DFT results

the second intermediate in the aqueous cleavage of the Si-As bond of SiF3-AsH2 (a cluster model of arsenic-doped silicon) by HF, 3 further explicit waters, etchant at 1 mol/L, associative path; at this point: adduct; B3LYP-D4/C-PCM; Si–As distance to the leaving group: 2.450 Å; d(Si–O) of the new bond: 2.030 Å; entering group–reaction centre–leaving group bond angle: 90 degrees